{"compound": "Pb(XeF2)3(AsF6)2", "space_group": "#12", "method": "r²SCAN+rVV10", "4p orbital population per As atom (occupied states)": 0.9, "centre of gravity of the occupied As 4p states with respect to the top of the valence band [eV]": -5.32, "5p orbital population per Xe atom (occupied states)": 4.6, "centre of gravity of the occupied Xe 5p states with respect to the top of the valence band [eV]": -2.05, "2p orbital population per F atom (occupied states)": 5.5, "centre of gravity of the occupied F 2p states with respect to the top of the valence band [eV]": -2.60}
{"compound": "Ca3Ag6Ga5 intermetallic", "space_group": "#59", "method": "r2SCAN", "4d orbital population per Ag atom (occupied states)": 9.8, "barycentre of the filled part of the Ag 4d band referenced to the Fermi energy [eV]": -5.24, "4s orbital population per Ga atom (occupied states)": 1.4, "barycentre of the filled part of the Ga 4s band referenced to the Fermi energy [eV]": -6.32, "4p orbital population per Ga atom (occupied states)": 2.7, "barycentre of the filled part of the Ga 4p band referenced to the Fermi energy [eV]": -2.58}
{"compound": "Ba3OS2", "space_group": "C2/c", "method": "r²SCAN+rVV10", "5p orbital population per Ba atom (occupied states)": 5.9, "centre of gravity of the occupied Ba 5p states with respect to the top of the valence band [eV]": -11.39, "2p orbital population per O atom (occupied states)": 5.4, "centre of gravity of the occupied O 2p states with respect to the top of the valence band [eV]": -1.03, "3p orbital population per S atom (occupied states)": 5.4, "centre of gravity of the occupied S 3p states with respect to the top of the valence band [eV]": -0.72}
{"compound": "HoNi10Si2", "space_group": "P4/nmm", "method": "r2SCAN", "5d orbital population per Ho atom (occupied states)": 2.4, "barycentre of the filled part of the Ho 5d band referenced to the Fermi energy [eV]": -3.07, "3d orbital population per Ni atom (occupied states)": 8.9, "barycentre of the filled part of the Ni 3d band referenced to the Fermi energy [eV]": -1.99, "3p orbital population per Si atom (occupied states)": 3.1, "barycentre of the filled part of the Si 3p band referenced to the Fermi energy [eV]": -4.83}
{"compound": "manganese rhodium sulfide (Mn2RhS4)", "space_group": "#74", "method": "r2SCAN", "3d orbital population per Mn atom (occupied states)": 5.3, "barycentre of the filled part of the Mn 3d band referenced to the Fermi energy [eV]": -3.42, "4d orbital population per Rh atom (occupied states)": 7.8, "barycentre of the filled part of the Rh 4d band referenced to the Fermi energy [eV]": -3.04, "3p orbital population per S atom (occupied states)": 4.7, "barycentre of the filled part of the S 3p band referenced to the Fermi energy [eV]": -3.92}
{"compound": "NiMn5(PO4)6", "space_group": "R3", "method": "r²SCAN+U", "3d orbital population per Ni atom (occupied states)": 8.2, "centre of gravity of the occupied Ni 3d states with respect to the top of the valence band [eV]": -2.00, "3d orbital population per Mn atom (occupied states)": 4.9, "centre of gravity of the occupied Mn 3d states with respect to the top of the valence band [eV]": -3.82, "3p orbital population per P atom (occupied states)": 1.0, "centre of gravity of the occupied P 3p states with respect to the top of the valence band [eV]": -5.84}
{"compound": "copper vanadium fluoride (CuV2F12)", "space_group": "#2", "method": "r²SCAN+U+rVV10", "3d orbital population per Cu atom (occupied states)": 9.0, "centre of gravity of the occupied Cu 3d states with respect to the top of the valence band [eV]": -2.49, "3d orbital population per V atom (occupied states)": 2.6, "centre of gravity of the occupied V 3d states with respect to the top of the valence band [eV]": -4.52, "2p orbital population per F atom (occupied states)": 5.4, "centre of gravity of the occupied F 2p states with respect to the top of the valence band [eV]": -2.91}
{"compound": "Y2RuZn intermetallic", "space_group": "#123", "method": "r2SCAN", "4d orbital population per Y atom (occupied states)": 2.3, "barycentre of the filled part of the Y 4d band referenced to the Fermi energy [eV]": -1.83, "4d orbital population per Ru atom (occupied states)": 7.5, "barycentre of the filled part of the Ru 4d band referenced to the Fermi energy [eV]": -1.60, "3d orbital population per Zn atom (occupied states)": 9.9, "barycentre of the filled part of the Zn 3d band referenced to the Fermi energy [eV]": -7.38}